DFT results

Compound, Space group, Case, Theory, Remark, Result
diamond cubic silicon, -, "vanadium at a substitutional site, in its lowest form at each charge", DD-r2SCAN, -, "diagonal component of the isotropic elastic dipole tensor, P11 = P22 = P33 (charge state -1, EF at VBM, positive for lattice expansion) 3.9 eV"
C, Fd-3m, "Zn on C's site, in its lowest form at each charge", r2SCAN, -, "diagonal component of the isotropic elastic dipole tensor, P11 = P22 = P33 (charge state -2, EF at VBM, positive for lattice expansion) 30.0 eV"
cubic BN (boron nitride), F4̄3m, "Be substituting for B, in its lowest form at each charge", HSE06, not checked against measurements, "diagonal component of the isotropic elastic dipole tensor, P11 = P22 = P33 (charge state -1, EF at VBM, positive for lattice expansion) 6.8 eV"
cubic NiSi₂ (nickel disilicide), Fm3̄m, P substituting for Ni, PBEsol, not checked against measurements, "elastic dipole P, with Pij = P δij (positive for expansion of the host) 8.5 eV"
cubic W (tungsten), Im3̄m, Cd at a substitutional site, RPBE, the same calculation in PBEsol missed its lab check, "elastic dipole P, with Pij = P δij (positive for expansion of the host) 5.6 eV"
cubic Rh (rhodium), Fm3̄m, Mg at a substitutional site, r2SCAN, the same calculation in PBEsol missed its lab check, "elastic dipole P, with Pij = P δij (positive for expansion of the host) 2.9 eV"
cubic MgO (magnesium oxide), Fm3̄m, "interstitial F atom, in the lowest form on its migration path", PBEsol, not checked against measurements, "diagonal component of the isotropic elastic dipole tensor, P11 = P22 = P33 (charge state -1, EF at VBM, positive for lattice expansion) 19.0 eV"
diamond-cubic Ge, Fd-3m, "interstitial Ta, in the lowest form on its migration path", HSE06, the same calculation in r2SCAN missed its lab check, "diagonal component of the isotropic elastic dipole tensor, P11 = P22 = P33 (charge state +2, EF at VBM, positive for lattice expansion) 7.8 eV"